DFT results

The (110) surface of Hf2NbAg (space group P4/mmm) (4.8 Å film) was studied in PBEsol+DMFT, where its theoretical band gap equals 0.0 eV.
Within r2SCAN, Hf₅Ru₄V (110) (space group P4/mmm, tetragonal) (t_film = 9.1 Å) (remark: doubtful) is found to have a work function of 4.4 eV.
A Cd atom occupying a Bi lattice site (8-fold site) in Bi₅La₃Mg (space group P6₃/mcm, hexagonal) (1 out of 20) was studied in r2SCAN, where its substitution energy equals 0.4 eV.
AlIn₄P₂Sb₃ (010) (space group Cm, monoclinic) (t_film = 8.7 Å) was studied in HSE06, where its theoretical band gap equals 1.6 eV.
BaO₅RhSr₂ (010) (space group Immm, orthorhombic) (t_film = 5.9 Å) was studied in PET-OMat-S (machine-learned potential), where its surface energy equals 1.1 J/m².
Within PET-MAD-S 1.6 (machine-learned potential), AgAl (100) (space group C2/m, monoclinic) (t_film = 12.2 Å) is found to have a surface energy of 1.1 J/m².
Mo₄TaTiW₂ (space group R-3m, rhombohedral) was studied in vdW-DF3-opt1 (remark: doubtful: it includes the strain energy of another functional's geometry), where its formation energy equals -0.1 eV per atom.
An Ag atom occupying a vanadium lattice site in tetragonal rutile vanadium(IV) oxide (1 out of 8) was studied in r2SCAN (remark: doubtful), where its substitution energy equals 6.4 eV.
Within PBEsol, a neutral Cu interstitial in B3 titanium monocarbide (periodic cell with 54 atoms) (remark: doubtful: two programs disagree under PBEsol) is found to have a net spin moment of the cell of 0.001 μB.
Ag₂Ca₃Mg (101) (space group P4/mmm, tetragonal) (t_film = 10.4 Å) was studied in vdW-DF-cx, where its work function equals 2.4 eV.
A neutral Au-on-As antisite in Ca2Au2AsSb (space group P3m1) (24-atom cell) was studied in PBEsol, where its mean outward shift of the defect site's first shell of neighbours equals 0.099 Å and its largest shift of a host atom equals 0.424 Å.
Within r2SCAN, an As atom occupying an O lattice site in titania-II (space group Pbcn, orthorhombic) (1 out of 32) is found to have a net spin moment of the cell of 1 μB and a largest spin moment on one atom of 0.347 μB.
Within MEAM (force field), NiPd₂ (001) (space group I4/mmm, tetragonal) (t_film = 16.3 Å) is found to have a surface energy of 1.6 J/m².
Within HSE06, AlPtTa (110) (space group F-43m, cubic) (t_film = 19.1 Å) is found to have a theoretical band gap of 0.0 eV.
NiScTi (001) (space group Pnma, orthorhombic) (t_film = 11.0 Å) was studied in HSE06, where its density of states within about 0.2 eV of the Fermi level equals 0.588 states/eV per atom.
V5Se8 (space group C2/m) was studied in PBEsol+DMFT, where its largest lasting moment of a d shell in the paramagnet equals 2.084 μB and its largest instantaneous moment of a d shell equals 2.502 μB.
A neutral Hf vacancy in HfRhPdSn (space group F-43m) (32-atom cell, from the pure elements) was studied in r²SCAN+rVV10 (remark: doubtful: it includes the strain energy of another functional's geometry), where its formation energy equals 2.2 eV.
Au₂Pd (11-20) (space group R-3m, rhombohedral) (t_film = 7.1 Å) was studied in HSE06 (remark: doubtful), where its density of states within about 0.2 eV of the Fermi level equals 0.385 states/eV per atom.
Within r²SCAN+rVV10, CdMg₂N₂ (110) (space group I4/mmm, tetragonal) (t_film = 6.6 Å) is found to have a surface energy of 0.8 J/m².
Ag₂Au₁₀Ca (space group P-1, triclinic) was studied in r2SCAN (remark: doubtful), where its density of states within about 0.4 eV of the Fermi level equals 0.234 states/eV per atom.
Within r2SCAN, an isolated sheet of F₂O₆P₂Ti (space group P-3m1, trigonal) (number of layers: 1) (remark: doubtful: it includes the strain energy of another functional's geometry) is found to have a formation energy of -2.8 eV per atom.
Al substituting for Cd in K2NaCdF6 (space group I4/m) (1 in 4) was studied in PBEsol, where its substitution energy equals -8.6 eV.
A film, in (100) orientation, of BeSiTe₄Tl₂ (thickness: approx. 8 Å, indexing: ordered cell, substitution: Se for outermost Te) was studied in HISS, where its theoretical band gap equals 1.4 eV.
Within PBEsol, Ge substituting for Cu (site 3 of 3) in η2-AlCu (space group C2/m) (1 in 15) is found to have a density of states within about 0.4 eV of the Fermi level of 0.254 states/eV per atom.
Within HSE06, a Zn atom occupying an In lattice site in GaIn₂P₂Sb (space group I-4m2, tetragonal) (1 out of 10) (remark: doubtful: it includes the strain energy of another functional's geometry) is found to have a substitution energy of 0.3 eV.
Sb substituting for P (site 3 of 3) in Ga8P7As (space group Fmm2) (1 in 14) was studied in r²SCAN+SOC, where its substitution energy equals 1.1 eV.
Within PBEsol, a neutral Fe-on-Mn antisite in FeHfMnZr (space group F-43m, cubic) (periodic cell with 32 atoms) is found to have a density of states within about 0.4 eV of the Fermi level of 0.956 states/eV per atom, a spin polarisation near the Fermi level of -16.99 %, a net spin moment of the cell of 2.368 μB and a largest spin moment on one atom of 0.280 μB.
MoN₈U₂W (space group I4/mmm, tetragonal) was studied in SevenNet-0 (machine-learned potential) (remark: doubtful: the cell and its end members may not have kept one structure), where its energy of mixing from UWN4 and UMoN4 in the P4/mmm structure equals -1.438 meV/atom.
Within HSE06, N substituting for O in Ba2ScAsO6 (space group Fm-3m) (1 in 24) is found to have a theoretical widest gap near the Fermi level of 2.971 eV, a theoretical gap between filled and empty levels of 0.000 eV, a net spin moment of the cell of 1 μB and a largest spin moment on one atom of 0.670 μB.
A neutral Ti-on-Zn antisite in NiPtTiZn (space group I-4m2, tetragonal) (periodic cell with 32 atoms) was studied in BEEF-vdW (remark: doubtful: the average over energy may be far from the value at the Fermi level itself, and can even change the other way), where its density of states within about 0.4 eV of the Fermi level equals 0.685 states/eV per atom.
Within r2SCAN, a Rb atom occupying a K lattice site (site 2 of 2) in CaHfK₂Se₄ (space group P2/m, monoclinic) (1 out of 8) is found to have a substitution energy of 0.2 eV.
Within HSE06, a neutral vacant Se site in a sheet of Ni₅Se₂Si (32-site supercell, all Δμ = 0 relative to the elemental phases) (remark: doubtful: it includes the strain energy of another functional's geometry) is found to have a formation energy of 2.1 eV.